Formula & Method & Distance to the nearest V atom (at the easiest hop's saddle) [Å] & Height above the clean surface's outermost atom (at the easiest hop's saddle) [Å] & Bader charge (at the easiest hop's saddle) [e] & Magnitude of its Hirshfeld spin moment (at the easiest hop's saddle) [μB] \\
\hline
Si/V(110) (single adatom) & DFT-PBEsol & 2.33 & 1.67 & -0.64 & 0.00 \\